Simulation summary

Formula  Symmetry  System  Theory  Remark  Result
otherwise H-covered diamond(001)-2×1  -  reaction CH3* + H* → CH4(g) (recombinative desorption) at the two atoms of one dimer (C-CH3 and C-H), 1.01 nm² supercell  ωB97M-V//r²SCAN+rVV10 with a CCSD(T) cluster correction  not checked against measurements  energy change of reaction, final state = separated products 3.00 eV; reaction energy ΔE before by-product desorption, products adsorbed 2.84 eV; energy needed to release the adsorbed product into the gas phase 0.16 eV
Ge4SeS3  P-1  interstitial Li, an ordered alloy, with the pure elements as reservoirs  r²SCAN+rVV10 with HSE06 band edges  a lower state may be missing; not checked against measurements  formation energy with the Fermi level at midgap -0.80 eV; lowest-formation-energy charge state at midgap 1 e
amorphous In-Ga-Zn-O (In:Ga:Zn = 2:3:1)  -  Ga atom (with a share of the trapped electrons; neighbours O at 1.86, 1.92, 2.01 and 2.35 Å; nearest metal In at 2.76 Å; 3.54 Å from the defect) at an O vacancy holding one H (charge -1; as H on metal; the missing O was bonded to 2 In, 1 Ga and 1 Zn; nearest metals In at 2.1 Å, Zn at 2.1 Å, Ga at 2.3 Å, In at 2.9 Å and Ga at 3.4 Å)  HSE06 on r²SCAN geometries  such values missed their lab check; a learned potential made the glass; it may ionize in a larger cell; metals trap two of the electrons, and in HSE06 such forms are almost never as stable as charge +1  ⁷¹Ga quadrupole coupling constant (C_Q) -10.1 MHz; electric field gradient asymmetry parameter 0.62
interstitial H near the interface of Si2N2O on Si(001)  -  4.5 Å into the amorphous Si2N2O from interface 2, bonded to 1 N at charge +1, bonded to 1 N at charge -1  r2SCAN  one site in one model; one charge is only metastable; its rebonding leaves an atom further out short of a bond; the H stays a proton, with its electrons on the stack's own atoms; its depth differs with its charge; the same calculation in HSE06 missed its lab check  ε(+1/-1) − E_VBM, Si 1.36 eV; ε(0/-1) − E_VBM, Si -0.86 eV